Simulation summary

Compound, Space group, System, Functional, Remark, Result
the reaction Mo(CH2CHCH2)Cp(CO)2* → Mo(cyclo[CCHCHCHCH])(CH2CHCH2)(CO)2* + H* on Mo(110) precovered with 1.7 CH2CHCH2 per nm², -, 1.75 nm² cell, optB88-vdW//rev-vdW-DF2, the same calculation in rev-vdW-DF2 missed its lab check on clean surfaces' barriers, "transition-state energy referenced to the vapour-phase reactant -3.31 eV; change in transition-state energy from the clean surface, with both energies relative to the gas 0.50 eV"
"silanol-terminated SiO2 (α-cristobalite, (101) face) with 4.9 single ≡Si–OH sites per nm²", -, "intact adsorbed SiH3(NiPr2), at a coverage of 0.61/nm²", r2SCAN on r2SCAN+rVV10 geometries, -, ΔVL on adsorption with respect to the adsorbate-free substrate -0.51 eV
monoclinic indium gallium zinc oxide, "P2/m, monoclinic", "vacancy–silicon defect pair (Vac_O–Si_Ga), Ga and Zn ordered in rows, charge +1, C1 but nearly Cs symmetry, local vibrational mode: the 2nd highest of 4, mainly a stretch of O-Si", DFT-r2SCAN, -, squared amplitude of the normalised mass-weighted eigenvector on one O atom at a distance of 1.64 Å from the defect Si 0.57; fractional contribution of the defect's silicon atom to the kinetic energy of the mode 0.33; squared amplitude of the normalised mass-weighted eigenvector on one O atom at a distance of 1.63 Å from the defect Si 0.04; squared amplitude of the normalised mass-weighted eigenvector on one O atom at a distance of 1.65 Å from the defect Si 0.02
short-circuited Ru(0001)/Hf0.5Zr0.5O2(111)/Ru(0001) capacitor with a polar Pca2_1 film, -, "6 cation planes thick, ordered alloy, hcp Ru strained to fit the film, abrupt single-domain model, polarization counted from cubic fluorite, with 1/4 O removed for each outermost cation at its top interface, polarized away from the top interface, at the interface that the polarization points toward", r2SCAN+rVV10, not checked against measurements, "density of atomic contacts across the interface between film-side Hf and electrode-side Ru 13.3 per nm²; minimum d(Hf–Ru) across the interface (film Hf, electrode Ru) 2.98 Å; ⟨d⟩ of Hf(film)–Ru(electrode) contacts 3.29 Å"
the third intermediate in the aqueous cleavage of the Si-O bond of SiF3-OSiH3 (a cluster model of SiO2) by H2F3⁻, -, "3 further explicit waters, etchant at 1 mol/L, associative path; at this point: adduct", B3LYP-D4/C-PCM, -, Si-O bond distance (bond to the leaving group) 1.874 Å
o-hafnium(IV) oxide, "Pca21, orthorhombic", "Al_i migration, path: the lowest for long-range travel along one line, charge +1", DFT-r2SCAN, not checked against measurements, "migration barrier 2.15 eV; ∂E_m/∂ε_biax in the (001) plane, tensile strain positive -50 meV/%; strain derivative of the migration barrier for uniaxial stress along [100] (tensile strain positive) -11 meV/%"
Cu_Hf in free-standing monolayer 1T-HfS2, -, -, DFT-HSE06, not checked against measurements, formation energy when neutral (from fcc Cu and hcp Hf) 6.89 eV
cubic (zinc blende) GaN with 2.08% cation substitution by Mg and 2.08% anion substitution by O, -, "fully relaxed, single Ga47MgN47O SQS", HSE06 on r2SCAN+rVV10 geometries, not checked against measurements, "valence-band maximum relative to that of the wurtzite phase, aligned at the anions 0.03 eV; shift of the conduction band minimum from its wurtzite-phase value, referenced to the anions -0.19 eV"
MgO, Fm-3m, "in shear on (111) along [11-2], other stresses relaxed", DFT-r2SCAN, past the first instability in r2SCAN, stored elastic energy under 21% shear deformation 153.7 meV atom⁻¹; stored elastic energy under 24.5% shear deformation 203.5 meV atom⁻¹; stored elastic energy under 28% shear deformation 257.6 meV atom⁻¹; stored elastic energy under 31.5% shear deformation 314.3 meV atom⁻¹; stored elastic energy under 35% shear deformation 373.5 meV atom⁻¹; stored elastic energy under 38.5% shear deformation 433.3 meV atom⁻¹
WSi2, I4/mmm, "randomly placed W atoms on Si sites, 5.8 per 100 lattice sites, or 9% of the Si sites, atoms at rest, averaged over directions", LDA + Kubo-Greenwood on PBEsol geometries, "not checked against measurements; the true value may be far higher, owing to localization; the host has few or slow carriers, so it may be off severalfold; spin-orbit coupling, which is left out, would probably raise it", residual resistivity ρ_0 327 μΩ cm; ratio of residual resistivity ρ_0 to defect content 56 μΩ cm per % of sites
"H2O-adsorbed hydroxylated anatase TiO2 (001) surface, 4.7 terminal OH groups/nm²", -, "molecular adsorption, coverage 0.78 nm⁻²", r2SCAN+rVV10, the real surface's reconstruction is left out, net atoms-in-molecules (Bader) charge on the adsorbate 0.03 e; vacuum-level change caused by the adsorbate -0.16 eV
"Al(N(CH3)2)Br2 adspecies on (110)-oriented, aluminum-terminated gamma TiAl", -, -, optB88-vdW//rev-vdW-DF2, the same calculation in rev-vdW-DF2 missed its lab check, "E_ads (negative if bound) -2.53 eV; formation energy referenced to solid Al and gas-phase HBr, CH4, NH3 and H2 -3.35 eV"
β-Si3N4(0001) with 6.0 OH and 6.0 NH per nm², -, "reaction O-H* + MoCp2H2 → O-MoH2(C5H5)* + CpH (MoCp2H2 = bis(cyclopentadienyl)dihydridomolybdenum), 1.50 nm² cell, gas at 10 Pa", transition-state theory on rev-vdW-DF2//r2SCAN+rVV10, this method missed its lab check on sticking probabilities; the slab has a lower form, log10 of the forward rate constant from the adsorbed state (s⁻¹) at 250 °C -1.7
w-aluminium nitride, -, "hydrogen–carbon defect pair (H_i–C_N), charge -1, spin 1/2, about Cs symmetry, nucleus: Al with 4 N at 1.90 to 1.93 Å and 1 H at 2.10 Å, 2.1 Å from the atom with the most spin, mean of 2 alike", PBEsol on HSE06 geometries, this charge is never the stable one, e²qQ/h of ²⁷Al 2.28 MHz; spin density integrated over the atom's Voronoi cell 0.020 electrons
Ru(0001) with one Ru atom 2.1 Å below the surface replaced by Pt, -, -, rev-vdW-DF2, -, height of the platinum atom over the uppermost atoms of the pristine surface -2.07 Å; Pt offset from the lattice site 0.01 Å; Pt–Ru NN distance 2.64 Å; AIM atomic charge q_Pt -0.44 e; maximum displacement of the host atoms 0.05 Å
gas-phase dissociative electron attachment e⁻ + CuCl(CNMe) → CuCl⁻ + CNMe, -, CNMe: methyl isocyanide, CCSD(T)//ωB97X-D3(BJ), not checked against measurements, thermochemical reaction threshold ΔE(0 K) 1.11 eV
otherwise H-saturated Si(001)(2×1), -, "reaction Cl* + H* → HCl(g) (recombinative desorption) with one atom from each of two neighbouring top atoms that aren't dimerised (GeH-Cl and GeH-H), 2.36 nm² surface cell", ωB97M-V//r2SCAN+rVV10 with a CCSD(T) cluster correction, r2SCAN+rVV10 missed its lab check on barriers; a higher saddle may lie on the way; a lower path may exist; the surface rearranged as it relaxed, forward activation energy 1.94 eV; backward barrier from the adsorbed products 1.69 eV
reaction in water with H2O2 and V(O)(OH)2(OV(O)(OH)2) as reactants and V(O)(OH)3 and V(O)(OH)2(OOH) as products, -, "un-ionized molecules at 1 M in pure water, without explicit solvation", ωB97M-V/C-PCM//B3LYP-D4, checked against only a few measurements, ΔG at 25 °C 5.4 kJ mol⁻¹
one Zn atom on free-standing monolayer 1T-SnS2 with one S vacancy in the upper face, -, -, RPBE on r2SCAN+rVV10 geometries, the same calculation in r2SCAN+rVV10 missed its lab check; may not be converged, transition-state energy for penetration relative to the free atom 0.53 eV; energy relative to an adatom on the pristine sheet at the transition state for passing through 0.89 eV
"MeSH adsorbed on TiN(111), with a full layer of NH in the places of the next N", -, "molecular adsorption, coverage 1.08 nm⁻²", r2SCAN+rVV10, not checked against measurements; an idealized termination, adsorption energy E_ads (negative = exothermic) -0.34 eV
gaseous ReO3H, -, name: hydridotrioxorhenium, binary-encounter-Bethe (BEB) theory on Hartree-Fock orbitals with an ωB97M-V threshold, not checked against measurements; Hartree-Fock's electronic state may differ from DFT's, electron collisional ionisation rate coefficient in a Maxwellian plasma with kT_e = 2 eV 3.6e-17 m³/s; electron collisional ionisation rate coefficient in a Maxwellian plasma with kT_e = 3 eV 5.1e-16 m³/s; electron collisional ionisation rate coefficient in a Maxwellian plasma with kT_e = 5 eV 5.2e-15 m³/s; electron collisional ionisation rate coefficient in a Maxwellian plasma with kT_e = 10 eV 3.7e-14 m³/s
a parallel bilayer of MoSe2 midway between AbA BcB and AbA CaC stacking, -, "at +4% biaxial strain, sites lettered from the bottom, anions in capitals", optB86b-vdW, not checked against measurements; sensitive to the choice of valence shells, energy measured from that of the AbA BcB registry 20.18 meV per unit cell; interlayer distance between facing atomic planes 3.213 Å
clean Si-Co-Si trilayer-terminated CoSi2(111), -, "surface Co atom (bonded to 7 Si, and to I of the adsorbate; 0.4 Å below the adsorbate-free surface's top heavy atom) beside intact adsorbed SiH2I2, at a coverage of 0.91/nm²", r2SCAN ΔSCF on r2SCAN+rVV10 geometries, "its lab check passed, but had no case like this; its calibration, in a metal, may not carry over; at best metastable, as a reacted form is lower", "Co 2p3/2 core-level binding energy (CLBE, Fermi-level reference, aligned to one measured peak) 778.20 eV"
amorphous Ga-Zn oxide (Ga:Zn = 1:5), -, "O atom (neighbours Zn at 1.92 Å (which has 3 O), Zn at 1.94 Å (4 O), Zn at 1.97 Å (4 O), Zn at 2.04 Å (5 O); 2.49 Å from the defect) at interstitial H (charge 0; as H on metal; nearest metals Zn at 1.8 Å, Zn at 1.8 Å, Zn at 2.6 Å, Zn at 2.7 Å and Zn at 3.1 Å)", DFT-r2SCAN, a learned potential made the glass; the structure isn't a minimum in HSE06; this form is never the stable one in HSE06, oxygen-17 isotropic hyperfine coupling (HFC) -14.5 MHz; principal ¹⁷O hyperfine coupling constant of smallest magnitude 10.8 MHz; ¹⁷O hyperfine principal value (intermediate in magnitude) 11.1 MHz; principal ¹⁷O hyperfine coupling constant of largest magnitude -65.5 MHz